DFT results

NiSi (nickel silicide) in Pnma, H_i, another low-energy site, H with 2 Ni and 2 Si neighbors, 1.58 Å from the nearest ideal Ni lattice position
functional: r²SCAN
shortest H-Ni interatomic distance: 1.59 Å
shortest H-Si interatomic distance: 1.81 Å